Computed values

PBEsol ΔSCF on r²SCAN+rVV10 geometries predicts that an N atom (in C4H10N; bonded to 2 C, and to Si of the surface) of reacted SiH2(NEt2)2 (split into C4H12NSi (on O) and C4H10N (on Si)) on dried amorphous SiO2, with strained, exposed Si and 1.4 free OH per nm² (coverage 0.69 per nm²) (remark: not checked against measurements; one small patch, and a learned potential made the glass; the surface is metastable, as it has a lower form; other products may be lower) has a core-level N 1s binding-energy shift (relative to N bonded to 2 C and Si in gaseous SiH2(NEt2)2) of 0.34 eV.